Calculations on the (10$\bar{1}$0) surface plane of ThNa$_2$F$_6$ (P$\bar{6}$2m, No. 189) (20.7 Å film) with r²SCAN yield a mean nearest-neighbour distance of 2.258 angstrom, a height difference between the highest and lowest nuclei in the film of 19.07 angstrom and a closest atom–atom distance of 2.194 angstrom. With r²SCAN, we obtain for the (010) surface plane of MoTa$_2$CN$_2$ (Amm2, No. 38) (13.6 Å film) a mean nearest-neighbour distance of 2.042 angstrom, a height difference between the highest and lowest nuclei in the film of 12.66 angstrom and a closest atom–atom distance of 1.989 angstrom. With GGA-PBE, we obtain for the (110) surface plane of AlGaTi$_2$ (Pmmm, No. 47) (11.6 Å film) a mean nearest-neighbour distance of 2.778 angstrom, a height difference between the highest and lowest nuclei in the film of 9.471 angstrom and a closest atom–atom distance of 2.756 angstrom. Calculations on the (010) surface plane of Zn$_2$CdMgS$_4$ (Cm, No. 8) (5.9 Å film) with r²SCAN yield a mean nearest-neighbour distance of 2.327 angstrom, a height difference between the highest and lowest nuclei in the film of 4.395 angstrom and a closest atom–atom distance of 2.243 angstrom. Calculations on the (001) surface plane of Fe$_2$BaSe$_3$ (Pnma, No. 62) (4.5 Å film) with GGA-PBEsol (remark: not the ground state) yield a mean nearest-neighbour distance of 2.473 angstrom, a height difference between the highest and lowest nuclei in the film of 4.765 angstrom and a closest atom–atom distance of 2.278 angstrom. Calculations on the (101) surface plane of Pb$_4$SiGe (P4/mmm, No. 123) (4.1 Å film) with GGA-PBE yield a mean nearest-neighbour distance of 2.818 angstrom, a height difference between the highest and lowest nuclei in the film of 2.270 angstrom and a closest atom–atom distance of 2.763 angstrom. With GGA-PBE, we obtain for the (11$\bar{2}$0) surface plane of Al$_2$GaIn$_2$P$_5$ (R3m, No. 160) (6.0 Å film) a mean nearest-neighbour distance of 2.396 angstrom, a height difference between the highest and lowest nuclei in the film of 4.688 angstrom and a closest atom–atom distance of 2.328 angstrom. With GGA-PBE, we obtain for the (11$\bar{2}$0) surface plane of AlScO$_3$ (R3c, No. 161) (5.1 Å film) a mean nearest-neighbour distance of 1.875 angstrom, a height difference between the highest and lowest nuclei in the film of 4.180 angstrom and a closest atom–atom distance of 1.783 angstrom. With GGA-PBE, we obtain for the (010) surface plane of Ta$_2$O$_5$ (Cmmm, No. 65) (19.7 Å film) a mean nearest-neighbour distance of 1.945 angstrom, a height difference between the highest and lowest nuclei in the film of 17.69 angstrom and a closest atom–atom distance of 1.893 angstrom. Calculations on an atomically thin sheet of GeSSe (P3m1, No. 156) (3 layers) with PBE+D3(BJ) yield a mean nearest-neighbour distance of 2.478 angstrom, a thickness t measured between outermost atomic centres of 14.70 angstrom and an average interlayer spacing of 5.888 angstrom. With r²SCAN, we obtain for the (010) surface of Rb2Pd3Se4 (Fddd) (11.1 Å film) a mean nearest-neighbour distance of 2.667 angstrom, a height difference between the highest and lowest nuclei in the film of 9.309 angstrom and a closest atom–atom distance of 2.393 angstrom. With GGA-PBE, we obtain for the (10$\bar{1}$1) surface plane of Mg$_2$BaSb$_2$ (P$\bar{3}$m1, No. 164) (11.2 Å film) a mean nearest-neighbour distance of 2.945 angstrom, a height difference between the highest and lowest nuclei in the film of 10.64 angstrom and a closest atom–atom distance of 2.731 angstrom. Calculations on the (010) surface plane of Al$_2$CO (Ima2, No. 46) (7.8 Å film) with GGA-PBE yield a mean nearest-neighbour distance of 1.873 angstrom, a height difference between the highest and lowest nuclei in the film of 6.588 angstrom and a closest atom–atom distance of 1.798 angstrom. With GGA-PBEsol, we obtain for the (11-20) surface of Sn2SeTe (R-3m) (6.5 Å film) a mean nearest-neighbour distance of 2.933 angstrom, a height difference between the highest and lowest nuclei in the film of 4.297 angstrom and a closest atom–atom distance of 2.868 angstrom. Calculations on an atomically thin sheet of BiSb$_3$Te$_6$ (Cm, No. 8) (1 layer) with PBE+D3(BJ) yield a mean nearest-neighbour distance of 3.020 angstrom, a thickness t measured between outermost atomic centres of 7.476 angstrom, a lattice parameter along the a axis of 4.261 angstrom and a b-axis length of 7.396 angstrom. With r²SCAN, we obtain for the (11$\bar{2}$0) surface plane of CdMgS$_2$ (P3m1, No. 156) (8.2 Å film) a mean nearest-neighbour distance of 2.420 angstrom, a height difference between the highest and lowest nuclei in the film of 6.625 angstrom and a closest atom–atom distance of 2.367 angstrom. With GGA-PBEsol, we obtain for the (001) surface plane of Cu (Fm$\bar{3}$m, No. 225) (7.1 Å film) a mean nearest-neighbour distance of 2.498 angstrom, a height difference between the highest and lowest nuclei in the film of 5.291 angstrom and a closest atom–atom distance of 2.498 angstrom. With GGA-PBE, we obtain for a (11$\bar{2}$0)-oriented slab of Sn$_2$PdAu (about 8 Å thick, with Pb for the outermost Sn) a mean nearest-neighbour distance of 2.770 angstrom, a thickness t measured between outermost atomic centres of 6.724 angstrom and a distance from a substituent to the closest unsubstituted atom of the slab of 2.900 angstrom. Calculations on the (11$\bar{2}$0) surface plane of GaInAs$_2$ (P3m1, No. 156) (8.4 Å film) with GGA-PBE yield a mean nearest-neighbour distance of 2.519 angstrom, a height difference between the highest and lowest nuclei in the film of 7.060 angstrom and a closest atom–atom distance of 2.447 angstrom. Calculations on the (10$\bar{1}$0) surface plane of MoTiN$_2$ (P$\bar{3}$m1, No. 164) (7.4 Å film) with GGA-PBEsol yield a mean nearest-neighbour distance of 2.067 angstrom, a height difference between the highest and lowest nuclei in the film of 6.117 angstrom and a closest atom–atom distance of 1.981 angstrom. Calculations on the (101) surface plane of FeMn (P4/mmm, No. 123) (5.9 Å film) with GGA-PBEsol (remark: doubtful) yield a mean nearest-neighbour distance of 2.369 angstrom, a height difference between the highest and lowest nuclei in the film of 3.839 angstrom and a closest atom–atom distance of 2.365 angstrom. Calculations on the (010) surface plane of Ga$_3$P$_2$As (Imm2, No. 44) (5.8 Å film) with GGA-PBEsol yield a mean nearest-neighbour distance of 2.360 angstrom, a height difference between the highest and lowest nuclei in the film of 4.316 angstrom and a closest atom–atom distance of 2.330 angstrom. Calculations on the (100) surface plane of MgSiO$_3$ (C2/m, No. 12) (5.2 Å film) with GGA-PBEsol yield a mean nearest-neighbour distance of 1.768 angstrom, a height difference between the highest and lowest nuclei in the film of 3.921 angstrom and a closest atom–atom distance of 1.633 angstrom. Calculations on the (100) surface plane of VWO$_4$ (Cmmm, No. 65) (6.6 Å film) with GGA-PBE yield a mean nearest-neighbour distance of 1.870 angstrom, a height difference between the highest and lowest nuclei in the film of 6.268 angstrom and a closest atom–atom distance of 1.759 angstrom.